Computed values

| compound | symmetry | system | method | remark | result |
|---|---|---|---|---|---|
| (110) Hf2AgCu surface | P4mm, no. 99 | 11.7-Å-thick slab | DFT (PBEsol) | - | electron work function 4.3 eV |
| YScCr2O8 | I-4m2 | - | r2SCAN meta-GGA | - | atomic volume 12 Å³/atom |
| RhPdCuIn | F-43m, no. 216 | - | r2SCAN+SOC | - | D(E) averaged from about 0.4 eV below to about 0.4 eV above E_F 0.320 states/eV per atom |
| CaCu2Si | R-3m | (10-10) surface, 4.7 Å film | DFT-LDA | doubtful: it includes the strain energy of another functional's geometry | surface energy σ 1.3 J/m² |
| (110) TaMoNiAl surface | F-43m, no. 216 | 6.5-Å-thick slab | vdW-DF3-opt2 | doubtful: it includes the strain energy of another functional's geometry | surface energy σ 2.4 J/m² |
| Hf3C2Sb | P63/mmc, no. 194 | - | HSE06 hybrid DFT | - | D(E) averaged from about 0.4 eV below to about 0.4 eV above E_F 0.261 states/eV per atom |
| PbCdSnTe3 | P1, no. 1 | neutral vacancy on the Cd sublattice (site 1 of 2), 36 atoms per supercell | HSE06 hybrid DFT | - | calculated widest gap in the density of states around E_F 0.201 eV; calculated E_gap (HOMO-LUMO) 0.000 eV |
| YFe6Ga6 | Immm, no. 71 | neutral vacancy on the Ga sublattice (site 3 of 3), supercell size: 26 atoms, reference: pure elements | DFT-LDA | doubtful: it includes the strain energy of another functional's geometry | formation enthalpy 2.9 eV |
| (11-20) SrNiF6 surface | R-3m, no. 166 | 10.7-Å-thick slab | PET-OMAD-S (machine-learned potential) | - | surface energy σ 0.2 J/m² |
| CrSbS3 | Pnma, no. 62 | - | HSE12 | - | magnetic moment per atom 0.6 μ_B/atom |
| ordered Sn0.25Ge0.75Se0.375S0.125Te0.5 | Pm, no. 6 | - | DFT (PBEsol) | doubtful: the gap is so narrow that the bands may be inverted | m_h* (harmonic average over directions) 0.121 m₀ |
| (110) IrNiCuAl surface | F-43m, no. 216 | 4.1-Å-thick slab | BEEF-vdW | - | D(E) averaged from about 0.2 eV below to about 0.2 eV above E_F 0.960 states/eV per atom |